Benchmark for wurtzite ZnS (P63mc)

Thermal expansion at 300 K: calculated: PET-OMAD-S (machine-learned potential) 8.506 10⁻⁶/K; PBEsol 6.463 10⁻⁶/K; r2SCAN 7.2 10⁻⁶/K | measured: 6.2 10⁻⁶/K (wurtzite 2H, 298 K, average coefficient)